Computed values

At the r²SCAN level, B2 HgMn shows a nearest neighbours (Mn–Hg) of 2.87 Å.
At the r2SCAN+rVV10 level, tetragonal In2RaTe4 in I422, no. 97 shows an energy above hull of 9 meV/atom, a cohesive energy of 3.35 eV/atom, a density of 5.89 g/cm³ and a formation energy with spin-orbit coupling of -0.922 eV/atom.